Simulation summary

Pb<sub>2</sub>SSe (#141), (110) surface plane, 8.5 Å thick film by EV93 → ionization potential 4.25 eV
Mg<sub>6</sub>Si<sub>2</sub>N (#225), (111) surface plane, 9.8 Å thick film by BEEF-vdW → ionization potential 4.11 eV
CuIn2AsTe2 (I-4m2), (100) surface, 8.7 Å film by GGA-PBEsol → ionization potential 4.37 eV
CsZnInP<sub>2</sub> (#12), (010) surface plane, 6.2 Å thick film by HISS → ionization potential 4.12 eV
Ge2PtSe2Te2 (C2/m), sheet, 3 layers by r2SCAN+rVV10 → ionization potential 5.40 eV
CsRbY<sub>2</sub>Se<sub>4</sub> (#187), (11-20) surface plane, 4.2 Å thick film by N12-SX → ionization potential 5.43 eV
AgZnPO<sub>4</sub> (#82), (100) surface plane, 10.2 Å thick film by r2SCAN meta-GGA → ionization potential 7.16 eV
KSrBr<sub>3</sub> (#63), (110) surface plane, 12.6 Å thick film by WC → ionization potential 6.40 eV